First-principles data

compound	space group	theory	remark	result
MgZnGa4O8	#216	r²SCAN	-	electron effective mass 0.28 m0
Hf2Ta3V2C7	R3m	GGA-PBEsol	-	density of states N(E) averaged over approximately EF ± 0.4 eV 0.345 states/eV per atom
Ni6HgSn	R-3m	GGA-PBE	doubtful: it includes the strain energy of another functional's geometry	ΔEf 0.13 eV per atom
HgO	#154	DFT-LDA	without LO-TO splitting	highest-frequency Γ mode without LO–TO splitting 562 1/cm